DFT results

Within LDA, Pb3O4 (Pbam) (+4.5% strain along the [010] axis, no transverse cell relaxation) is found to have a strain energy E_s of 10.07 meV/atom and a σ_uniaxial (tensile > 0) of 4.188 GPa. Within rVV10, tellurantimony (Sb2Te3) (strained +3.6% in shear between [11-20] and [0001]) is found to have a strain energy E_s of 3.662 meV/atom and a τ of 0.930 GPa. Within SevenNet-l3i5+D3(BJ) (machine-learned potential), rhombohedral Bi2Te3 (R-3m) (+3% uniaxial strain along [11-20], other dimensions held) is found to have a strain energy E_s of 5.415 meV/atom and a σ_uniaxial (tensile > 0) of 1.667 GPa. InAuRa2O4 (P4/mmm) (-0.75% biaxial strain parallel to (110)) was studied in PBEsol, where its strain energy E_s equals 1.231 meV/atom and its average in-plane stress (tensile positive) equals -1.425 GPa.